First-principles data

aminated monoclinic HfO2(001), with 3.8 bridging NH2 and 3.8 bridging OH per nm², reaction MoCl5 → MoCl4* + Cl*, 1.06 nm² cell; HSE06-D3(BJ)//r²SCAN+rVV10 (remark: not checked against measurements; the slab has a lower form); reaction energy (from the separated reactants to the adsorbed products) -2.22 eV